{"formula": "ordered In₀.₆Al₀.₄P₀.₆Sb₀.₄", "sg": "No. 44", "case": "+1% [100] uniaxial strain", "xc": "r²SCAN", "largest Al–ligand distance in the first coordination shell [Å]": 2.645, "mean transverse strain ε_trans [%]": -0.274}
{"formula": "CoGaAl₂", "sg": "No. 63", "case": "biaxially strained by -1% in the (010) plane", "xc": "r²SCAN", "largest Al–ligand distance in the first coordination shell [Å]": 2.414, "strain along the (010) plane normal [%]": 0.714}